Q: What does r2SCAN+rVV10 give for Li2Se3Sn in Cc?
A: The electron mass 10° off the ab-plane normal is 0.24 mₑ, the conduction-band effective mass at 10° from the a axis is 0.44 mₑ and the m_e*[010] is 0.64 mₑ.

Q: What does r2SCAN+rVV10 give for C9H11Br2NO5 in P-1?
A: The NN H–O separation is 0.98 Å, the NN C–H separation is 1.09 Å, the NN O–N separation is 1.21 Å, the NN C–O separation is 1.22 Å, the C–C nearest-neighbor distance is 1.51 Å and the NN C–Br separation is 1.97 Å.

Q: What does r2SCAN + SOC give for Cs2In4O7 in P-31m?
A: The E_g (r2SCAN+SOC) is 2.12 eV.

Q: What does r2SCAN shifted to the HSE06 gap + SOC give for GeI4Pb in C2/m?
A: The refractive index extrapolated to infinite wavelength is 2.66, the optical dielectric constant is 7.09, the n(589 nm) is 3.02, the long-wavelength birefringence is 0.135, the birefringence at a wavelength of 589 nm is 0.270 and the E_onset (direct absorption, α = 1/μm) is 2.33 eV.